DFT results

r2SCAN+U and HSE06 predicts that Ca<sub>3</sub>Fe<sub>2</sub>Ge<sub>3</sub>O<sub>12</sub> [#230] has an optical permittivity ε<sub>opt</sub> of 3.72, an ionic contribution to the dielectric constant of 7.86, an optical refractive index of 1.93, a birefringence magnitude of 0.000, an optical reflectivity at photon energies below E<sub>g</sub> of 0.101 and an α<sub>e</sub> of 26.7 Å³ per formula unit. When it is measured, the refractive index is 1.962 (at 589 nm).
r2SCAN and HSE06 predicts that GdOCl (gadolinium oxychloride) [#129] has an optical permittivity ε<sub>opt</sub> of 3.97, an ionic contribution to the dielectric constant of 11.5, an optical refractive index of 1.99, a birefringence magnitude of 0.060, an optical reflectivity at photon energies below E<sub>g</sub> of 0.110 and an α<sub>e</sub> of 6.22 Å³ per formula unit.
DFT (r2SCAN) predicts that Mg7Al22O40 [Cm] has an optical permittivity ε<sub>opt</sub> of 2.95, an ionic contribution to the dielectric constant of 5.46, an optical refractive index of 1.72, a birefringence magnitude of 0.006, an optical reflectivity at photon energies below E<sub>g</sub> of 0.070 and an α<sub>e</sub> of 60.7 Å³ per formula unit.
hybrid DFT (HSE06) gives Ag<sub>2</sub>BeSiSe<sub>4</sub> [#82] an optical permittivity ε<sub>opt</sub> of 6.46, an optical refractive index of 2.54, a birefringence magnitude of 0.079, an optical reflectivity at photon energies below E<sub>g</sub> of 0.189 and an α<sub>e</sub> of 27.5 Å³ per formula unit.
hybrid DFT (HSE06) predicts that AgGeTaO5 [C2/c] has an optical permittivity ε<sub>opt</sub> of 3.97, an optical refractive index of 1.99, a birefringence magnitude of 0.076, an optical reflectivity at photon energies below E<sub>g</sub> of 0.110 and an α<sub>e</sub> of 12.5 Å³ per formula unit.
hybrid DFT (HSE06) gives Zn<sub>2</sub>MnTe<sub>3</sub> [#9] an optical permittivity ε<sub>opt</sub> of 6.90, an optical refractive index of 2.63, a birefringence magnitude of 0.015, an optical reflectivity at photon energies below E<sub>g</sub> of 0.201 and an α<sub>e</sub> of 27.6 Å³ per formula unit.
DFT (r2SCAN) gives Na<sub>4</sub>Ga<sub>3</sub>Ge<sub>3</sub>O<sub>12</sub>Cl [#218] an optical permittivity ε<sub>opt</sub> of 2.50, an ionic contribution to the dielectric constant of 3.03, an optical refractive index of 1.58, a birefringence magnitude of 0.000, an optical reflectivity at photon energies below E<sub>g</sub> of 0.051 and an α<sub>e</sub> of 30.2 Å³ per formula unit.
hybrid DFT (HSE06) predicts that Pr<sub>2</sub>Fe<sub>2</sub>O<sub>3</sub>S<sub>2</sub> [#139] has an optical permittivity ε<sub>opt</sub> of 5.58, an optical refractive index of 2.36, a birefringence magnitude of 0.150, an optical reflectivity at photon energies below E<sub>g</sub> of 0.164 and an α<sub>e</sub> of 20.8 Å³ per formula unit.
hybrid DFT (HSE06) gives Mg3Al2Si3O12 [Ia-3d] an optical permittivity ε<sub>opt</sub> of 2.88, an optical refractive index of 1.70, a birefringence magnitude of 0.000, an optical reflectivity at photon energies below E<sub>g</sub> of 0.067 and an α<sub>e</sub> of 17.3 Å³ per formula unit. When it is measured, the refractive index is 1.71 (pyrope, garnet, at 589 nm).
r2SCAN+U and HSE06 predicts that SrCoRuO<sub>6</sub> [#149] has an optical permittivity ε<sub>opt</sub> of 7.53, an ionic contribution to the dielectric constant of 6.46, an optical refractive index of 2.74, a birefringence magnitude of 1.085, an optical reflectivity at photon energies below E<sub>g</sub> of 0.217 and an α<sub>e</sub> of 18.9 Å³ per formula unit.
hybrid DFT (HSE06) gives Ba<sub>2</sub>SrCaTe<sub>4</sub> [#10] an optical permittivity ε<sub>opt</sub> of 5.47, an optical refractive index of 2.34, a birefringence magnitude of 0.012, an optical reflectivity at photon energies below E<sub>g</sub> of 0.161 and an α<sub>e</sub> of 44.2 Å³ per formula unit.
DFT (r2SCAN) gives beta-iron tetraphosphide an optical permittivity ε<sub>opt</sub> of 16.1, an ionic contribution to the dielectric constant of 3.42, an optical refractive index of 4.01, a birefringence magnitude of 0.216, an optical reflectivity at photon energies below E<sub>g</sub> of 0.361 and an α<sub>e</sub> of 14.4 Å³ per formula unit.
hybrid DFT (HSE06) predicts that C<sub>12</sub>H<sub>6</sub>KN<sub>4</sub>O<sub>2</sub>S [#11] has an optical permittivity ε<sub>opt</sub> of 3.11, an optical refractive index of 1.76, a birefringence magnitude of 0.397, an optical reflectivity at photon energies below E<sub>g</sub> of 0.076 and an α<sub>e</sub> of 28.0 Å³ per formula unit.
hybrid DFT (HSE06) gives NaGe<sub>2</sub>N<sub>3</sub> [#36] an optical permittivity ε<sub>opt</sub> of 4.44, an optical refractive index of 2.11, a birefringence magnitude of 0.075, an optical reflectivity at photon energies below E<sub>g</sub> of 0.127 and an α<sub>e</sub> of 9.32 Å³ per formula unit.
hybrid DFT (HSE06) predicts that VIrSn [#216] has an optical permittivity ε<sub>opt</sub> of 22.3, an optical refractive index of 4.72, a birefringence magnitude of 0.000, an optical reflectivity at photon energies below E<sub>g</sub> of 0.423 and an α<sub>e</sub> of 11.6 Å³ per formula unit.
hybrid DFT (HSE06) predicts that SrMg3TiN4 [Cm] has an optical permittivity ε<sub>opt</sub> of 5.26, an optical refractive index of 2.29, a birefringence magnitude of 0.067, an optical reflectivity at photon energies below E<sub>g</sub> of 0.154 and an α<sub>e</sub> of 16.9 Å³ per formula unit.